First-principles data

crystal; symmetry; case; functional; remark; result
CoCuSn2; P-6m2, no. 187; neutral V_Sn (next to 6 Co), periodic cell with 32 atoms; hybrid DFT (HSE06); -; D(E) averaged from about 0.4 eV below to about 0.4 eV above EF 0.463 states/eV per atom
HfNiP; Pnma, no. 62; neutral V_Ni, periodic cell with 24 atoms; DFT-PBEsol; -; D(E) averaged from about 0.4 eV below to about 0.4 eV above EF 0.472 states/eV per atom
Ru3Pd3Al4Ga2; C2/m, no. 12; -; DFT (r2SCAN); -; "D(E) averaged from about 0.4 eV below to about 0.4 eV above EF 0.217 states/eV per atom; mixing enthalpy with respect to P4/mmm RuPdGa2 and P4/mmm RuPdAl2 -0.368 meV per atom"
BaRh2Ga5; C2/m, no. 12; -; DFT (r2SCAN); -; D(E) averaged from about 0.4 eV below to about 0.4 eV above EF 0.433 states/eV per atom
MgScCo4B4; P4/mmm, no. 123; neutral Co_B (site 1 of 2), periodic cell with 40 atoms; TASK; -; D(E) averaged from about 0.4 eV below to about 0.4 eV above EF 0.457 states/eV per atom
V15Co; Cmmm, no. 65; -; HSEsol; doubtful: it relaxed to a cell whose proportions differ from the given one's by over 8%; D(E) averaged from about 0.4 eV below to about 0.4 eV above EF 0.887 states/eV per atom
NiAs-type ScTe; P63/mmc, no. 194; Sn_Sc, on 1 of 24 sublattice sites; r2SCAN+rVV10; -; D(E) averaged from about 0.4 eV below to about 0.4 eV above EF 0.739 states/eV per atom
HfZr2MoC4; R3m; neutral Hf vacancy, 32-atom cell; r2SCAN-L; -; D(E) averaged from about 0.4 eV below to about 0.4 eV above EF 0.368 states/eV per atom